| Compound | Symmetry | System | Functional | Electron effective mass m* [m0] |
|---|---|---|---|---|
| ordered Ge0.5Si0.5O2 | Cmmm | +1.6% uniaxial strain along [100], other dimensions held | GLLB-SC | 0.38 |